Simulation summary

* YNiAg (space group Pmma): HSE (remark: doubtful: it includes the strain energy of another functional's geometry) E_form -0.30 eV/atom
* Gd2NiZn3 (space group Pmm2): MACE-MPA-0 (machine-learned potential) E_form -0.38 eV/atom
* LiVPO5 (space group C2/m): GGA-PBEsol E_form -2.36 eV/atom
* BaSrGa2 (space group C2): r²SCAN E_form -0.48 eV/atom
* BaSrMgS2I2 (space group Cmmm): HSE E_form -1.94 eV/atom
* 1T-SiTe2 (space group P-3m1): PET-OMat-S (machine-learned potential) (remark: doubtful: it includes the strain energy of another functional's geometry) E_form 0.05 eV/atom
* Mg2TaO3 (space group P-3m1): RPA@r2SCAN E_form -2.52 eV/atom
* K2Te5 (space group C2/m): DFT-LDA (remark: doubtful: it includes the strain energy of another functional's geometry) E_form -0.49 eV/atom